Relaxed structures from a DFT study of these cases:
- rutile TiO2 with 1 Y for Ti and 1 Sb for Ti in 16 formula units; lowest arrangement found, stress-free
- anatase TiO2 with 1 Y for Ti and 1 Sb for Ti in 16 formula units; lowest arrangement found, stress-free
- α-PbO2-type TiO2 with 1 Y for Ti and 1 Sb for Ti in 16 formula units; lowest arrangement found, stress-free

They can include metastable forms, forms that only their symmetry keeps from distorting, and reference structures, such as a clean host or a free molecule. Many lattices were held, and may come from another functional. Learned potentials proposed many of the starting structures, and made any amorphous part.

A crystal, started in the rutile structure (Ti14YSbO32), loosely relaxed in PBEsol with the lattice free:
{"group": "Cm", "cell": {"a": 11.986, "b": 12.985, "c": 8.916, "beta": 132.1}, "sites": [["O", "2a", 0.0879, 0.5, 0.1708], ["O", "2a", 0.0981, 0, 0.2003], ["O", "2a", 0.1479, 0, 0.8006], ["O", "2a", 0.1539, 0.5, 0.8057], ["O", "2a", 0.3454, 0.5, 0.1894], ["O", "2a", 0.3458, 0, 0.1909], ["O", "2a", 0.4002, 0, 0.7944], ["O", "2a", 0.4161, 0.5, 0.8293], ["O", "4b", 0.0981, 0.2507, 0.6942], ["O", "4b", 0.1046, 0.3973, 0.4962], ["O", "4b", 0.1233, 0.3467, 0.9961], ["O", "4b", 0.1286, 0.1526, 0.0068], ["O", "4b", 0.13, 0.0988, 0.5006], ["O", "4b", 0.1516, 0.2547, 0.3035], ["O", "4b", 0.3464, 0.2578, 0.6894], ["O", "4b", 0.3706, 0.0986, 0.4962], ["O", "4b", 0.3721, 0.154, 0.9925], ["O", "4b", 0.3777, 0.3472, 0.0029], ["O", "4b", 0.3931, 0.3972, 0.4943], ["O", "4b", 0.4011, 0.2505, 0.2998], ["Sb", "2a", 0.3683, 0, 0.987], ["Ti", "2a", 0.01, 0, 0.5054], ["Ti", "2a", 0.1268, 0, 0.0212], ["Ti", "2a", 0.1362, 0.5, 0.0022], ["Ti", "2a", 0.2554, 0, 0.5058], ["Ti", "2a", 0.3742, 0.5, 0.9985], ["Ti", "2a", 0.4951, 0, 0.4974], ["Ti", "4b", 0.0144, 0.2476, 0.0229], ["Ti", "4b", 0.1346, 0.2512, 0.5141], ["Ti", "4b", 0.2604, 0.2528, 0.0215], ["Ti", "4b", 0.3882, 0.2521, 0.5158], ["Y", "2a", 0.2519, 0.5, 0.5003]]}

A crystal, started in the rutile structure (32 O, 1 Sb, 14 Ti and 1 Y atoms), loosely relaxed in PBEsol with the lattice free:
48
Lattice="4.6383 4.6388 5.9908 4.6423 4.6415 -5.9959 -4.6144 4.6175 -5.9929" pbc="T T T"
Y 0.166 9.155 -8.977
Ti 2.313 6.87 -7.473
O 1.002 8.286 -7.18
O 1.446 6.018 -5.969
O 3.274 7.866 -5.961
Ti 4.597 9.228 -5.879
Ti 0.065 9.25 -5.906
O 3.725 5.59 -4.645
O 0.873 3.721 -4.5
O -0.878 5.58 -4.523
Ti 2.393 6.856 -4.548
O 5.555 8.429 -4.464
O 3.734 10.167 -4.486
O 0.94 8.362 -4.438
O 3.1 3.15 -2.988
O -1.5 3.3 -2.983
Sb -0.017 4.653 -2.988
O 1.467 6.017 -2.987
O 6.178 6.203 -2.995
O 3.273 7.833 -2.985
Ti 4.538 9.207 -2.995
Ti 0.1 9.256 -2.991
O 6.012 10.799 -2.989
Ti 7.053 7.068 -1.58
Ti 2.289 2.356 -1.55
O 0.872 3.717 -1.476
O -0.876 5.589 -1.456
O 0.941 8.366 -1.525
O 5.561 8.43 -1.517
O 3.732 10.164 -1.49
Ti 2.398 6.862 -1.435
O 3.723 5.588 -1.325
Ti 0.061 9.247 -0.066
Ti 4.602 9.225 -0.107
O 1.408 1.456 0.029
O 3.194 3.251 -0.003
O 1.445 6.018 -0.005
O 6.042 6.087 0.016
O 3.274 7.859 -0.012
O 7.835 7.89 0.025
O 1.001 8.286 1.211
Ti 2.33 2.339 1.427
Ti 6.891 6.961 1.419
Ti 2.304 6.864 1.485
O 3.72 5.564 1.557
O 3.266 3.277 3.006
O 6.025 6.053 3.006
O 3.72 5.566 4.467

A crystal, started in the rutile structure (Ti14YSbO32), loosely relaxed in PBEsol with the lattice free:
{"group": "Fmm2", "cell": {"a": 13.063, "b": 13.131, "c": 12.0}, "sites": [["O", "8c", 0, 0.1499, 0.2457], ["O", "8c", 0, 0.1536, 0.9949], ["O", "8c", 0, 0.1537, 0.4968], ["O", "8c", 0, 0.1654, 0.746], ["O", "8d", 0.0992, 0, 0.3707], ["O", "8d", 0.0999, 0, 0.1217], ["O", "8d", 0.1022, 0, 0.8898], ["O", "8d", 0.1032, 0, 0.6023], ["O", "16e", 0.1526, 0.2485, 0.1211], ["O", "16e", 0.1526, 0.2484, 0.3704], ["O", "16e", 0.245, 0.0972, 0.7463], ["O", "16e", 0.2498, 0.0992, 0.4962], ["Sb", "4a", 0, 0, 0.2462], ["Ti", "4a", 0, 0, 0.4977], ["Ti", "4a", 0, 0, 0.995], ["Ti", "8b", 0.25, 0.25, 0.0056], ["Ti", "8b", 0.25, 0.25, 0.2555], ["Ti", "8c", 0, 0.2496, 0.1209], ["Ti", "8c", 0, 0.2498, 0.3758], ["Ti", "8d", 0.2487, 0, 0.6322], ["Ti", "8d", 0.2495, 0, 0.885], ["Y", "4a", 0, 0, 0.7462]]}

A crystal, started in the rutile structure (32 O, 1 Sb, 14 Ti and 1 Y atoms), loosely relaxed in PBEsol with the lattice free:
48
Lattice="4.615 4.6125 5.9855 4.6141 4.6203 -5.9908 -4.645 4.6504 -5.9915" pbc="T T T"
O 0.863 8.441 -10.514
Ti 0.021 9.256 -8.914
Ti 2.325 11.604 -7.611
Ti 2.275 6.985 -7.476
O 0.909 8.388 -7.512
Ti -2.268 6.961 -7.391
O 1.368 6.101 -6.051
O 3.204 7.909 -6.051
Ti 4.561 4.718 -5.913
Ti 2.252 6.99 -4.575
O 0.896 3.772 -4.513
O -0.956 5.615 -4.519
O 3.706 5.581 -4.506
Ti -2.259 6.936 -4.506
O 0.873 8.446 -4.503
O 5.497 8.385 -4.503
O 3.676 10.207 -4.502
O 1.302 6.044 -3.271
O 3.237 7.936 -3.212
O -1.41 3.308 -2.977
O 3.23 3.258 -2.98
O 6.056 6.074 -3.002
Ti 4.594 9.205 -3.01
O 6.002 10.701 -2.981
Ti -0.02 4.668 -2.943
O 0.937 3.862 -1.511
O 3.831 5.47 -1.505
O -0.868 5.656 -1.526
Y 2.235 6.943 -1.513
O 5.453 8.359 -1.51
O 0.761 8.542 -1.514
O 3.647 10.17 -1.511
O 1.397 1.505 -0.019
O 3.221 3.243 -0.012
Ti 0.04 4.629 0.037
O 6.039 6.066 -0.046
O 7.815 7.906 -0.04
Ti 4.556 9.226 -0.023
Ti 4.636 4.69 0.076
O 1.329 6.033 0.239
O 3.228 7.958 0.182
O 3.726 5.59 1.461
Sb 6.93 6.978 1.482
Ti 2.258 6.984 1.572
O 3.178 3.282 2.974
O 5.996 6.111 3.012
Ti 4.595 4.733 3.062
O 3.674 5.612 4.475

A crystal, started in the rutile structure (Ti14YSbO32), relaxed in PBEsol with the lattice free:
{"group": "Cm", "cell": {"a": 11.978, "b": 13.159, "c": 8.847, "beta": 132.58}, "sites": [["O", "2a", 0.0982, 0.5, 0.1981], ["O", "2a", 0.1133, 0, 0.1978], ["O", "2a", 0.1195, 0.5, 0.7865], ["O", "2a", 0.1573, 0, 0.8027], ["O", "2a", 0.3379, 0.5, 0.2003], ["O", "2a", 0.3549, 0, 0.199], ["O", "2a", 0.4, 0, 0.8033], ["O", "2a", 0.4203, 0.5, 0.7882], ["O", "4b", 0.099, 0.2478, 0.6947], ["O", "4b", 0.1208, 0.0979, 0.4909], ["O", "4b", 0.1283, 0.1526, 0.0017], ["O", "4b", 0.1303, 0.3471, 0.0035], ["O", "4b", 0.1356, 0.4043, 0.5167], ["O", "4b", 0.1546, 0.2533, 0.3079], ["O", "4b", 0.3498, 0.2469, 0.6948], ["O", "4b", 0.3744, 0.1006, 0.4935], ["O", "4b", 0.3756, 0.4018, 0.496], ["O", "4b", 0.3764, 0.335, 0.9994], ["O", "4b", 0.3786, 0.148, 0.0017], ["O", "4b", 0.4074, 0.2474, 0.3078], ["Sb", "2a", 0.2524, 0, 0.499], ["Ti", "2a", 0.009, 0.5, 0.5007], ["Ti", "2a", 0.125, 0.5, 0.0049], ["Ti", "2a", 0.1296, 0, 0.997], ["Ti", "2a", 0.2488, 0.5, 0.495], ["Ti", "2a", 0.3714, 0, 0.0001], ["Ti", "2a", 0.4858, 0.5, 0.4908], ["Ti", "4b", 0.12, 0.2467, 0.5017], ["Ti", "4b", 0.244, 0.2477, 0.0019], ["Ti", "4b", 0.3701, 0.2488, 0.5018], ["Ti", "4b", 0.4953, 0.2444, 0.0035], ["Y", "2a", 0.3631, 0.5, 0.9742]]}

A crystal, started in the rutile structure (Ti14YSbO32), relaxed in r2SCAN+rVV10 with the lattice free:
{"group": "Cm", "cell": {"a": 12.005, "b": 13.129, "c": 8.847, "beta": 132.69}, "sites": [["O", "2a", 0.0971, 0.5, 0.1973], ["O", "2a", 0.114, 0, 0.1993], ["O", "2a", 0.1195, 0.5, 0.7864], ["O", "2a", 0.1562, 0, 0.8024], ["O", "2a", 0.3376, 0.5, 0.2014], ["O", "2a", 0.354, 0, 0.1986], ["O", "2a", 0.3988, 0, 0.8019], ["O", "2a", 0.4191, 0.5, 0.7879], ["O", "4b", 0.098, 0.2476, 0.6942], ["O", "4b", 0.121, 0.0978, 0.4904], ["O", "4b", 0.127, 0.1528, 0.0017], ["O", "4b", 0.1295, 0.3471, 0.003], ["O", "4b", 0.135, 0.4041, 0.5166], ["O", "4b", 0.154, 0.2534, 0.3078], ["O", "4b", 0.349, 0.2471, 0.6943], ["O", "4b", 0.3735, 0.1004, 0.4941], ["O", "4b", 0.375, 0.4017, 0.4958], ["O", "4b", 0.3759, 0.3346, 0.9995], ["O", "4b", 0.3774, 0.1481, 0.001], ["O", "4b", 0.4068, 0.2472, 0.3077], ["Sb", "2a", 0.2519, 0, 0.4989], ["Ti", "2a", 0.008, 0.5, 0.5008], ["Ti", "2a", 0.1249, 0.5, 0.005], ["Ti", "2a", 0.1296, 0, 0.9972], ["Ti", "2a", 0.2498, 0.5, 0.4964], ["Ti", "2a", 0.3722, 0, 0.0004], ["Ti", "2a", 0.4873, 0.5, 0.4922], ["Ti", "4b", 0.1221, 0.2475, 0.5004], ["Ti", "4b", 0.2463, 0.2471, 0.002], ["Ti", "4b", 0.3735, 0.2491, 0.5031], ["Ti", "4b", 0.4975, 0.2449, 0.0034], ["Y", "2a", 0.3637, 0.5, 0.9762]]}

A crystal, started in the rutile structure (Ti14YSbO32), relaxed in LDA with the lattice free:
{"group": "Cm", "cell": {"a": 11.878, "b": 13.026, "c": 8.77, "beta": 132.6}, "sites": [["O", "2a", 0.0962, 0.5, 0.1977], ["O", "2a", 0.1103, 0, 0.1964], ["O", "2a", 0.1157, 0.5, 0.7845], ["O", "2a", 0.1551, 0, 0.8012], ["O", "2a", 0.3383, 0.5, 0.1995], ["O", "2a", 0.3536, 0, 0.199], ["O", "2a", 0.3985, 0, 0.8025], ["O", "2a", 0.4197, 0.5, 0.7861], ["O", "4b", 0.098, 0.2477, 0.6955], ["O", "4b", 0.1204, 0.0984, 0.4919], ["O", "4b", 0.1263, 0.1529, 0.0027], ["O", "4b", 0.13, 0.3472, 0.0049], ["O", "4b", 0.1361, 0.404, 0.5191], ["O", "4b", 0.1535, 0.2534, 0.3086], ["O", "4b", 0.3493, 0.2469, 0.6952], ["O", "4b", 0.3728, 0.1008, 0.4919], ["O", "4b", 0.3738, 0.4015, 0.494], ["O", "4b", 0.3759, 0.3351, 0.9999], ["O", "4b", 0.3771, 0.1483, 0.0018], ["O", "4b", 0.4071, 0.2469, 0.3085], ["Sb", "2a", 0.2508, 0, 0.4977], ["Ti", "2a", 0.0069, 0.5, 0.4986], ["Ti", "2a", 0.1248, 0.5, 0.0057], ["Ti", "2a", 0.1294, 0, 0.9979], ["Ti", "2a", 0.2487, 0.5, 0.4944], ["Ti", "2a", 0.3705, 0, 0.9983], ["Ti", "2a", 0.4863, 0.5, 0.4902], ["Ti", "4b", 0.0007, 0.2543, 0.0045], ["Ti", "4b", 0.1256, 0.2475, 0.5033], ["Ti", "4b", 0.2497, 0.2467, 0.0037], ["Ti", "4b", 0.3753, 0.2492, 0.5023], ["Y", "2a", 0.3586, 0.5, 0.9672]]}

A crystal, started in the columbite structure (Ti14YSbO32), loosely relaxed in PBEsol with the lattice free:
{"group": "C2", "cell": {"a": 9.195, "b": 11.066, "c": 9.875, "beta": 90.66}, "sites": [["O", "4c", 0.1109, 0.4434, 0.921], ["O", "4c", 0.1123, 0.0589, 0.6712], ["O", "4c", 0.1125, 0.0602, 0.1634], ["O", "4c", 0.1138, 0.9432, 0.9127], ["O", "4c", 0.115, 0.9442, 0.414], ["O", "4c", 0.1165, 0.565, 0.163], ["O", "4c", 0.1192, 0.4403, 0.4092], ["O", "4c", 0.122, 0.5553, 0.6858], ["O", "4c", 0.1244, 0.314, 0.666], ["O", "4c", 0.1297, 0.8049, 0.6578], ["O", "4c", 0.1322, 0.1967, 0.9206], ["O", "4c", 0.1351, 0.6943, 0.9155], ["O", "4c", 0.1374, 0.1939, 0.4144], ["O", "4c", 0.139, 0.3135, 0.1651], ["O", "4c", 0.1398, 0.814, 0.1604], ["O", "4c", 0.1575, 0.7073, 0.3973], ["Sb", "2b", 0, 0.0807, 0.5], ["Ti", "2a", 0, 0.0907, 0], ["Ti", "2a", 0, 0.5932, 0], ["Ti", "4c", 0.0016, 0.4166, 0.2485], ["Ti", "4c", 0.002, 0.906, 0.7563], ["Ti", "4c", 0.2421, 0.3375, 0.5032], ["Ti", "4c", 0.2432, 0.3424, 0.0027], ["Ti", "4c", 0.2471, 0.1678, 0.7576], ["Ti", "4c", 0.2494, 0.1627, 0.2436], ["Y", "2b", 0, 0.6037, 0.5]]}

A crystal, started in the columbite structure (32 O, 1 Sb, 14 Ti and 1 Y atoms), loosely relaxed in PBEsol with the lattice free:
48
Lattice="4.596 5.5172 -0.0318 4.6146 -5.5326 -0.0217 0.0577 0.009 -9.8582" pbc="T T T"
O 8.41 -0.503 -9.695
O 3.394 -3.396 -9.481
O 3.581 -0.667 -9.514
O 3.44 2.099 -9.517
Ti 4.659 -4.529 -8.682
Ti 2.324 -1.785 -8.677
Y 6.984 -1.599 -8.583
Ti 4.614 0.946 -8.602
O 5.85 -3.456 -7.766
O 1.068 -0.686 -7.814
O 5.861 2.114 -7.845
O 5.437 -0.517 -7.669
O 8.092 0.554 -7.165
O 3.328 -2.143 -7.021
O 3.461 0.656 -6.991
O 3.473 3.326 -6.796
Ti 6.906 1.744 -6.251
Ti 4.484 -0.974 -6.153
Ti 2.297 1.794 -6.153
Ti 4.683 4.54 -6.193
O 5.835 -2.07 -5.365
O 5.888 3.406 -5.357
O 1.018 0.671 -5.349
O 5.648 0.694 -5.343
O 3.356 -3.412 -4.605
O 8.169 -0.629 -4.593
O 3.528 -0.624 -4.519
O 3.322 2.116 -4.49
Ti 4.563 -4.551 -3.779
Ti 6.867 -1.705 -3.833
Ti 4.611 1.018 -3.768
Ti 2.295 -1.793 -3.701
O 5.849 -3.4 -2.986
O 1.085 -0.615 -2.92
O 5.648 -0.638 -2.906
O 5.864 2.107 -2.885
O 8.164 0.681 -2.175
O 3.341 -2.114 -2.099
O 3.592 0.645 -2.109
O 3.35 3.443 -2.138
Ti 4.548 -0.956 -1.297
Ti 6.9 1.726 -1.268
Sb 2.313 1.908 -1.313
Ti 4.687 4.584 -1.311
O 5.768 -2.166 -0.566
O 5.864 3.381 -0.474
O 1.115 0.642 -0.444
O 5.7 0.585 -0.347

A crystal, started in the columbite structure (Ti14YSbO32), loosely relaxed in PBEsol with the lattice free:
{"group": "C2", "cell": {"a": 9.201, "b": 11.069, "c": 9.865, "beta": 90.69}, "sites": [["O", "4c", 0.1106, 0.9435, "1/6"], ["O", "4c", 0.1119, 0.942, 0.6645], ["O", "4c", 0.1122, 0.5588, 0.4197], ["O", "4c", 0.1134, 0.0587, 0.4124], ["O", "4c", 0.1145, 0.0587, 0.9153], ["O", "4c", 0.1189, 0.4384, 0.6671], ["O", "4c", 0.1192, 0.5641, 0.9103], ["O", "4c", 0.1227, 0.449, 0.1856], ["O", "4c", 0.1257, 0.6914, 0.1676], ["O", "4c", 0.1284, 0.1975, 0.1559], ["O", "4c", 0.1318, 0.8063, 0.4193], ["O", "4c", 0.1364, 0.8133, 0.9156], ["O", "4c", 0.1366, 0.3047, 0.414], ["O", "4c", 0.1383, 0.1874, 0.6605], ["O", "4c", 0.1407, 0.6901, 0.6657], ["O", "4c", 0.158, 0.2962, 0.8989], ["Sb", "2b", 0, 0.4178, 0.5], ["Ti", "2a", 0, 0.9129, 0], ["Ti", "2b", 0, 0.9119, 0.5], ["Ti", "4c", 0.0024, 0.0923, 0.7501], ["Ti", "4c", 0.0057, 0.5914, 0.7546], ["Ti", "4c", 0.2363, 0.8354, 0.2528], ["Ti", "4c", 0.2463, 0.8407, 0.7514], ["Ti", "4c", 0.2475, 0.1641, 0.9964], ["Ti", "4c", 0.2476, 0.1617, 0.4963], ["Y", "2a", 0, 0.4003, 0]]}

A crystal, started in the columbite structure (32 O, 1 Sb, 14 Ti and 1 Y atoms), loosely relaxed in PBEsol with the lattice free:
48
Lattice="4.5997 5.5199 0.0383 4.6062 -5.5252 0.0202 -0.0631 -0.0162 -9.87" pbc="T T T"
O 3.065 -3.288 -9.64
O 3.5 -0.656 -9.464
O 8.063 -0.719 -9.512
O 3.295 2.058 -9.463
Ti 2.158 -1.772 -8.809
Y 4.597 -4.397 -8.694
Ti 4.511 0.925 -8.645
Ti 6.912 -1.809 -8.527
O 1.048 -0.705 -7.762
O 5.626 -0.659 -7.773
O 5.79 2.08 -7.809
O 6.035 -3.288 -7.613
O 3.379 -2.199 -7.094
O 3.552 0.616 -6.987
O 3.421 3.422 -6.959
O 8.055 0.554 -6.853
Ti 4.617 -0.994 -6.162
Ti 2.358 1.781 -6.117
Sb 6.852 1.894 -6.125
Ti 4.561 4.614 -6.145
O 5.856 -2.074 -5.283
O 5.609 0.615 -5.291
O 1.05 0.687 -5.322
O 5.855 3.428 -5.291
O 3.55 -0.645 -4.556
O 3.353 -3.388 -4.511
O 8.148 -0.642 -4.467
O 3.36 2.137 -4.478
Ti 4.639 -4.535 -3.687
Ti 6.903 -1.765 -3.687
Ti 4.573 0.981 -3.652
Ti 2.317 -1.72 -3.64
O 5.844 -3.405 -2.85
O 1.009 -0.636 -2.949
O 5.819 2.141 -2.888
O 5.642 -0.66 -2.81
O 3.334 -2.067 -2.095
O 3.566 0.649 -2.075
O 3.305 3.434 -2.075
O 8.141 0.681 -2.041
Ti 2.327 1.788 -1.258
Ti 6.83 1.774 -1.261
Ti 4.52 4.576 -1.258
Ti 4.656 -1.022 -1.199
O 1.17 0.559 -0.622
O 5.623 0.605 -0.404
O 5.74 3.427 -0.429
O 5.793 -2.202 -0.276

A crystal, started in the columbite structure (Ti14YSbO32), loosely relaxed in PBEsol with the lattice free:
{"group": "C2", "cell": {"a": 9.191, "b": 11.057, "c": 9.878, "beta": 90.66}, "sites": [["O", "4c", 0.1097, 0.5547, 0.1665], ["O", "4c", 0.1121, 0.9402, 0.4218], ["O", "4c", 0.1134, 0.4406, 0.4108], ["O", "4c", 0.1155, 0.0612, 0.664], ["O", "4c", 0.1155, 0.5572, 0.6677], ["O", "4c", 0.1166, 0.4406, 0.9171], ["O", "4c", 0.1185, 0.9351, 0.9075], ["O", "4c", 0.1232, 0.0514, 0.1853], ["O", "4c", 0.1244, 0.8102, 0.1675], ["O", "4c", 0.1293, 0.3001, 0.1563], ["O", "4c", 0.1331, 0.6948, 0.4174], ["O", "4c", 0.135, 0.1913, 0.4153], ["O", "4c", 0.1368, 0.6878, 0.9169], ["O", "4c", 0.1391, 0.3117, 0.6621], ["O", "4c", 0.1395, 0.8095, 0.6637], ["O", "4c", 0.157, 0.2028, 0.8984], ["Sb", "2b", 0, 0.5765, 0.5], ["Ti", "2a", 0, 0.5878, 0], ["Ti", "2b", 0, 0.091, 0.5], ["Ti", "4c", 0.0028, 0.9128, 0.7441], ["Ti", "4c", 0.0056, 0.4032, 0.7615], ["Ti", "4c", 0.2388, 0.8348, 0.0066], ["Ti", "4c", 0.2434, 0.6592, 0.2522], ["Ti", "4c", 0.2466, 0.8369, 0.4996], ["Ti", "4c", 0.2466, 0.1643, 0.2502], ["Y", "2a", 0, 0.0976, 0]]}

A crystal, started in the columbite structure (32 O, 1 Sb, 14 Ti and 1 Y atoms), relaxed in PBEsol with the lattice free:
48
Lattice="4.5973 5.5331 0.02 4.5945 -5.5307 0.0363 -0.0608 0.0146 -9.8752" pbc="T T T"
O 3.252 -3.411 -9.463
O 3.509 -0.618 -9.48
O 3.245 2.136 -9.503
O 8.062 -0.66 -9.439
Ti 6.804 -1.804 -8.667
Ti 4.518 -4.539 -8.648
Ti 2.243 -1.794 -8.632
Sb 4.523 0.932 -8.589
O 1.098 -0.545 -8.019
O 5.677 -3.417 -7.776
O 5.565 -0.604 -7.759
O 5.717 2.252 -7.678
O 3.084 3.298 -7.16
O 3.279 -2.065 -6.971
O 8.053 0.721 -7.033
O 3.459 0.659 -6.938
Ti 2.161 1.851 -6.194
Y 4.578 4.438 -6.189
Ti 4.526 -1.005 -6.059
Ti 6.917 1.784 -6.037
O 5.814 -2.088 -5.286
O 5.617 0.644 -5.301
O 1.055 0.705 -5.264
O 6.009 3.283 -5.137
O 3.371 2.19 -4.588
O 3.414 -3.448 -4.488
O 3.541 -0.627 -4.49
O 8.046 -0.584 -4.316
Ti 4.582 1.038 -3.7
Ti 4.594 -4.586 -3.632
Ti 2.299 -1.805 -3.632
Ti 6.912 -1.8 -3.629
O 5.851 -3.437 -2.825
O 1.041 -0.684 -2.84
O 5.625 -0.646 -2.829
O 5.851 2.084 -2.803
O 3.546 0.651 -2.084
O 3.341 3.416 -2.056
O 3.361 -2.147 -2.012
O 8.146 0.657 -1.969
Ti 4.624 -1 -1.286
Ti 2.266 1.753 -1.28
Ti 6.935 1.801 -1.203
Ti 4.596 4.528 -1.192
O 1.019 0.659 -0.464
O 5.813 -2.136 -0.41
O 5.654 0.654 -0.367
O 5.841 3.416 -0.365

A crystal, started in the columbite structure (32 O, 1 Sb, 14 Ti and 1 Y atoms), loosely relaxed in r2SCAN+rVV10 with the lattice free:
48
Lattice="4.5941 5.5305 0.0213 4.5937 -5.5302 0.0347 -0.0603 0.012 -9.8854" pbc="T T T"
O 3.255 -3.41 -9.473
O 8.056 -0.664 -9.451
O 3.507 -0.613 -9.486
O 3.251 2.127 -9.512
Ti 4.516 -4.545 -8.658
Ti 6.796 -1.807 -8.676
Ti 2.241 -1.794 -8.643
Sb 4.521 0.929 -8.599
O 1.101 -0.548 -8.021
O 5.669 -3.416 -7.786
O 5.561 -0.598 -7.774
O 5.706 2.242 -7.69
O 3.078 3.292 -7.173
O 3.28 -2.071 -6.978
O 3.459 0.657 -6.958
O 8.044 0.711 -7.041
Ti 2.159 1.843 -6.201
Y 4.572 4.421 -6.188
Ti 4.526 -1.003 -6.069
Ti 6.92 1.783 -6.047
O 5.809 -2.092 -5.294
O 5.617 0.639 -5.306
O 1.061 0.698 -5.268
O 6.007 3.272 -5.133
O 3.376 2.198 -4.6
O 3.423 -3.442 -4.497
O 3.539 -0.623 -4.497
O 8.033 -0.578 -4.32
Ti 4.582 1.039 -3.707
Ti 4.594 -4.585 -3.638
Ti 2.303 -1.805 -3.636
Ti 6.905 -1.797 -3.633
O 5.849 -3.434 -2.827
O 1.045 -0.682 -2.842
O 5.624 -0.643 -2.828
O 5.849 2.084 -2.801
O 3.541 0.646 -2.088
O 3.342 3.408 -2.059
O 3.364 -2.15 -2.015
O 8.141 0.651 -1.971
Ti 4.62 -0.998 -1.284
Ti 2.267 1.751 -1.278
Ti 6.93 1.795 -1.201
Ti 4.593 4.524 -1.195
O 1.023 0.655 -0.461
O 5.807 -2.14 -0.41
O 5.65 0.653 -0.357
O 5.837 3.411 -0.364

A crystal, started in the columbite structure (32 O, 1 Sb, 14 Ti and 1 Y atoms), loosely relaxed in LDA with the lattice free:
48
Lattice="4.5626 5.4758 0.0228 4.5598 -5.4734 0.038 -0.0656 0.0135 -9.803" pbc="T T T"
O 3.22 -3.373 -9.389
O 3.479 -0.612 -9.408
O 7.994 -0.649 -9.365
O 3.213 2.115 -9.434
Ti 4.483 -4.501 -8.584
Ti 2.226 -1.784 -8.569
Ti 6.737 -1.788 -8.6
Sb 4.483 0.928 -8.521
O 1.087 -0.53 -7.962
O 5.627 -3.37 -7.717
O 5.517 -0.597 -7.697
O 5.666 2.234 -7.611
O 3.061 3.255 -7.112
O 7.989 0.706 -6.979
O 3.246 -2.05 -6.914
O 3.428 0.644 -6.882
Ti 2.139 1.831 -6.148
Y 4.543 4.381 -6.145
Ti 4.487 -0.991 -6.011
Ti 6.87 1.769 -5.987
O 5.57 0.631 -5.263
O 5.768 -2.068 -5.244
O 1.044 0.689 -5.224
O 5.957 3.242 -5.088
O 3.343 2.17 -4.56
O 3.388 -3.403 -4.451
O 3.511 -0.614 -4.451
O 7.983 -0.572 -4.284
Ti 4.549 1.025 -3.673
Ti 4.557 -4.55 -3.604
Ti 2.284 -1.792 -3.601
Ti 6.855 -1.79 -3.605
O 5.807 -3.397 -2.806
O 1.031 -0.673 -2.816
O 5.581 -0.631 -2.814
O 5.808 2.066 -2.776
O 3.522 0.641 -2.064
O 3.336 -2.127 -1.992
O 3.313 3.376 -2.042
O 8.086 0.644 -1.948
Ti 4.587 -0.978 -1.277
Ti 2.248 1.744 -1.271
Ti 6.88 1.787 -1.187
Ti 4.557 4.486 -1.179
O 1.009 0.65 -0.463
O 5.771 -2.117 -0.409
O 5.61 0.645 -0.36
O 5.796 3.375 -0.354
